DFT results

| compound | space group | theory | plasma energy [eV] | square root of the mean-square Fermi velocity [×10⁵ m/s] | interconnect figure of merit ρλ [×10⁻¹⁶ Ω m²] | lowest free-carrier plasma energy [eV] | largest principal value of ωp [eV] | ρλ product along the best axis [×10⁻¹⁶ Ω m²] |
|---|---|---|---|---|---|---|---|---|
| DyPdGe | Imm2 | DFT-r2SCAN | 2.97 | 4.13 | 27.6 | 2.04 | 3.87 | 15.1 |
| CoSc2B6 | Pbam, No. 55 | DFT-r2SCAN | 2.26 | 2.72 | 29.0 | 1.85 | 2.84 | 19.6 |
| Ir2SrBaN2 | P-4m2, No. 115 | DFT-r2SCAN | 5.30 | 8.18 | 15.2 | 1.73 | 6.37 | 10.8 |
| IrRuY2 | P4/mmm, No. 123 | DFT-r2SCAN | 5.81 | 7.53 | 11.5 | 5.79 | 5.84 | 11.4 |